- monoclinic magnesium gallium telluride (MgGaTe<sub>3</sub>) (No. 11): HSE06 calculated band gap E<sub>g</sub> 0.00 eV
- RbMnAcBr6 (P-31c): r2SCAN+U+rVV10 calculated band gap E<sub>g</sub> 4.29 eV
- rhombohedral RhGeTe<sub>3</sub> (No. 148): HSE06 calculated band gap E<sub>g</sub> 0.60 eV
- monoclinic sodium manganese zirconium selenide (Na<sub>3</sub>Mn<sub>2</sub>ZrSe<sub>6</sub>) (No. 12): HSE06 calculated band gap E<sub>g</sub> 0.00 eV
- monoclinic Cs<sub>2</sub>S<sub>2</sub>O<sub>3</sub>·H<sub>2</sub>O (No. 12): r²SCAN calculated band gap E<sub>g</sub> 4.66 eV
- HgCdS2 (Pmn21): HSE06 calculated band gap E<sub>g</sub> 1.24 eV
- SbSCl9 (R-3m): HSE06 calculated band gap E<sub>g</sub> 3.04 eV
- monoclinic C<sub>2</sub>H<sub>8</sub>NCl (No. 11): HSE06 calculated band gap E<sub>g</sub> 7.13 eV
- CsK2AuO (P4/mmm): r2SCAN+rVV10 calculated band gap E<sub>g</sub> 0.08 eV
- rhombohedral lithium dysprosium bismuth sulfide (Li<sub>4</sub>Dy<sub>3</sub>BiS<sub>8</sub>) (No. 166): HSE06 (remark: 4f levels left out) calculated band gap E<sub>g</sub> 2.80 eV
- Li2PmNpO6 (R-3): HSE06 (remark: 4f levels left out) calculated band gap E<sub>g</sub> 3.18 eV
- YO(OH) (P21/m): HSE06 calculated band gap E<sub>g</sub> 5.78 eV
- Tl2Cu2PuTe4 (C2/m): r2SCAN+rVV10 calculated band gap E<sub>g</sub> 0.00 eV
- orthorhombic Y-Ni-Sn compound Y<sub>4</sub>NiSn<sub>8</sub> (No. 25): r²SCAN calculated band gap E<sub>g</sub> 0.00 eV
- rhombohedral potassium promethium indium iodide (KPmIn<sub>2</sub>I<sub>6</sub>) (No. 146): HSE06 (remark: 4f levels left out) calculated band gap E<sub>g</sub> 3.03 eV
- monoclinic yttrium indium telluride (YInTe<sub>2</sub>) (No. 12): HSE06 calculated band gap E<sub>g</sub> 1.05 eV